Compound  Case  Theory  Remark  ΔEr with respect to the isolated gas molecule and the empty glass host (exothermic if < 0) [eV]
ordinary-density a-SiO2 constructed with a bond-switching algorithm  reaction Si-O + HF → Si-F + H-O of one molecule with one Si-O bond, lowest obtained in a survey of bonds of the same type  r2SCAN on r2SCAN+rVV10 geometries  the same calculation in r2SCAN+rVV10 missed its lab check on reaction energies; the glass is a bond-switching model  -1.15